r2SCAN gives interstitially incorporated Ir in amorphous AlN (q = +1, average of the lowest-energy sites of the cells) (remark: a learned potential made the glass) a net Bader charge of Ir of -0.39 e and a total spin moment of the cell of 0.7 Bohr magnetons.